{"compound": "C14H9LaN2O10", "space_group": "No. 2", "method": "r²SCAN+rVV10", "elastic stiffness C24 [GPa]": -14.6, "elastic stiffness C25 [GPa]": -16.2, "elastic stiffness C26 [GPa]": 13.0, "elastic stiffness C34 [GPa]": 1.6, "elastic stiffness C35 [GPa]": -33.1, "elastic stiffness C36 [GPa]": 1.3}
{"compound": "bismuth tungsten oxide (Bi14WO24)", "space_group": "No. 1", "method": "r²SCAN shifted to the HSE06 gap", "static index of refraction (electronic only)": 2.26, "electronic contribution to the dielectric constant": 5.11, "589 nm refractive index": 2.35, "birefringence in the long-wavelength limit": 0.013, "Δn(589 nm)": 0.015, "constringence": 19}
{"compound": "V-Ni-Rh compound V2NiRh", "space_group": "No. 123", "method": "r²SCAN", "remark": "metallic, and in good metals electrons carry most of the heat", "B/G": 2.58, "vl [km/s]": 6.44, "transverse sound velocity [km/s]": 3.26, "average sound velocity [km/s]": 3.65, "characteristic Debye temperature Θ [K]": 469, "κL,min [W/(m K)]": 1.3}
{"compound": "sodium scandium indium sulfide (Na4Sc3InS8)", "space_group": "No. 166", "method": "r²SCAN", "electron band mass [m₀]": 0.39}
{"compound": "ScMn2BC", "space_group": "Cmcm", "method": "r²SCAN", "mean local plus induced spin moment per Mn atom [μ_B]": 1.47}
{"compound": "La-Mg-Pd-Zn compound LaMgPd4Zn2", "space_group": "No. 166", "method": "r²SCAN", "ε″ (interband, 3 eV)": 9.2, "ε″ (interband, 5 eV)": 4.6}
{"compound": "Ba4BiAsI2", "space_group": "No. 10", "method": "r²SCAN+rVV10", "effective electron mass at 9° to the [101] direction [m₀]": 0.40, "b-axis electron effective mass [m₀]": 0.41, "effective electron mass at 10° to the [10−1] direction [m₀]": 0.48}
{"compound": "Y8GeAs3Te4", "space_group": "R-3m", "method": "r²SCAN+rVV10", "C_abs/V of a small sphere in water (400–700 nm) [μm²/μm³]": 11, "C_abs/V of a small sphere in water (700–1350 nm) [μm²/μm³]": 12}
{"compound": "C16H12N2NiO5", "space_group": "No. 2", "method": "r²SCAN+rVV10 shifted to the HSE06 gap", "index of refraction at 34° to the a-axis for a wavelength of 589 nm": 1.57, "index of refraction at 33° to the b-axis for a wavelength of 589 nm": 1.92, "refractive index n for 589 nm light polarised at 41° to the c axis": 1.99}
{"compound": "HoIrGe2", "space_group": "Immm", "method": "r²SCAN", "ρλ figure of merit along the worst transport axis [×10⁻¹⁶ Ω m²]": 50.7}
{"compound": "AlSe (aluminum monoselenide)", "space_group": "No. 187", "method": "r²SCAN+rVV10", "slope of Eg versus pressure [meV/GPa]": -167, "calculated change in band gap per unit volumetric strain [eV]": 4.29, "calculated hydrostatic deformation potential of the lowest direct gap (dE/d ln V) [eV]": 0.15, "K [GPa]": 25.7}
{"compound": "Ni-Pd-Au compound NiPd3Au2", "space_group": "No. 65", "method": "r²SCAN", "shortest Ni–Pd distance [Å]": 2.61, "shortest Pd–Au distance [Å]": 2.69, "shortest Au–Au bond length [Å]": 2.81}
{"compound": "Ag2FeTeO6", "space_group": "R-3", "method": "r²SCAN+U", "magnetization [T]": 0.61, "spin polarisation P(EF) [%]": -98}
{"compound": "Ti-Ni-Rh-Pt compound TiNiRhPt", "space_group": "No. 47", "method": "r²SCAN", "unscreened Drude plasma frequency ħω_p [eV]": 3.99, "smallest principal value of unscreened ħω_p [eV]": 3.42, "lowest plasmon frequency [eV]": 22.36, "solar absorptance of an opaque sample [%]": 38, "T_lum (film thickness 10 nm) [%]": 7, "hyperbolic bandwidth [eV]": 0.00}
{"compound": "FeGeSbO6", "space_group": "No. 102", "system": "121Sb Mössbauer spectroscopy", "method": "r²SCAN", "Sb isomer shift relative to InSb [mm/s]": 8.20, "eQV_zz(Sb) [mm/s]": 2.21, "electric field gradient Vzz at Sb [×10²¹ V/m²]": -5.05, "antimony electric field gradient (EFG) asymmetry parameter": 0.10}
{"compound": "Y2CuB4O10", "space_group": "P21/c", "method": "r²SCAN", "bulk modulus K [GPa]": 201}
{"compound": "lead iridium bromide (PbIrBr6)", "space_group": "No. 12", "method": "r²SCAN+rVV10", "Drude plasma frequency [eV]": 1.40, "rms electron group velocity at EF [×10⁵ m/s]": 2.23, "ρ·λ [×10⁻¹⁶ Ω m²]": 59.2, "minimum plasma frequency [eV]": 0.59, "ħω_p (max) [eV]": 2.14, "product of bulk resistivity and mean free path (ρ0λ) along the optimal axis [×10⁻¹⁶ Ω m²]": 26.8}
{"compound": "LiCuAl2S4", "space_group": "I-4", "method": "r²SCAN", "me* in the ab plane [m₀]": 0.37, "electron effective mass along c [m₀]": 0.68}
{"compound": "magnesium nickel chloride (MgNiCl4)", "space_group": "No. 74", "method": "r²SCAN+U shifted to the HSE06 gap", "refractive index n along [100] at λ = 589 nm": 1.83, "refractive index nb at 589 nm": 1.80, "refractive index nc at 589 nm": 1.81}
{"compound": "sodium scandium plutonium sulfide (Na4ScPu3S8)", "space_group": "No. 166", "method": "r²SCAN", "me* in the ab plane [m₀]": 5.2}
{"compound": "Cr4ZnC2As", "space_group": "No. 187", "method": "r²SCAN", "calculated band gap [eV]": 0.00}
{"compound": "nickel platinum germanide (NiPt2Ge3)", "space_group": "No. 12", "method": "r²SCAN", "Ge 4p PDOS per atom integrated over occupied states": 2.7, "DOS-weighted average of E − EF over occupied Ge 4p states [eV]": -4.15}
{"compound": "cobalt aluminum fluoride (CoAl2F9)", "space_group": "No. 12", "method": "r²SCAN+U", "separation of the two highest valence bands in the VBM spin channel [eV]": 0.28}
{"compound": "Er-Ni-Pb compound Er2Ni2Pb", "space_group": "No. 65", "method": "r²SCAN", "N(EF) [per eV per atom]": 0.57}
{"compound": "La-Au-Al compound La3Au2Al4", "space_group": "No. 12", "method": "r²SCAN", "E_form [eV atom⁻¹]": -0.66}
{"compound": "ZrF4 (zirconium tetrafluoride)", "space_group": "No. 14", "method": "r²SCAN", "DOS effective mass md* of the conduction band [m₀]": 3.0, "effective density of states in the conduction band at room temperature [cm^-3]": 1.3e+20, "CB1–CB2 separation [eV]": 0.03, "effective mass (holes) [m₀]": 12, "density of states effective mass of holes [m₀]": 26, "Nv at room temperature [cm^-3]": 3.4e+21}
{"compound": "Li-Sc-Pd-Sn compound LiScPdSn", "space_group": "No. 216", "method": "r²SCAN", "energy above the ground-state hull [meV per atom]": 0.0, "energy of cohesion [eV atom⁻¹]": 4.07, "calculated density [g/cm^3]": 6.72, "formation energy E_f calculated with spin–orbit coupling (SOC) [eV atom⁻¹]": -0.830}
{"compound": "La-Cu-Al compound La4Cu3Al", "space_group": "No. 25", "method": "r²SCAN", "Drude plasma frequency [eV]": 2.09, "rms electron group velocity at EF [×10⁵ m/s]": 2.19, "ρ·λ [×10⁻¹⁶ Ω m²]": 30.0, "minimum plasma frequency [eV]": 1.05, "ħω_p (max) [eV]": 2.81, "product of bulk resistivity and mean free path (ρ0λ) along the optimal axis [×10⁻¹⁶ Ω m²]": 18.7}
{"compound": "Ag2OF3", "space_group": "No. 2", "method": "r²SCAN+rVV10", "bulk modulus K [GPa]": 53}
{"compound": "strontium yttrium selenide (SrY2Se3)", "space_group": "No. 164", "method": "r²SCAN+rVV10", "N(EF) [per eV per atom]": 0.34}
{"compound": "Sn3As2P", "space_group": "No. 139", "method": "r²SCAN", "ε″ (interband, 3 eV)": 17, "ε″ (interband, 5 eV)": 2.6}
{"compound": "lutetium bismuth oxide (LuBiO4)", "space_group": "No. 13", "method": "r²SCAN", "electron mass 2° off the a-axis [m₀]": 0.23, "b-axis electron effective mass [m₀]": 0.40, "me* at 2° from the ab-plane normal [m₀]": 0.41}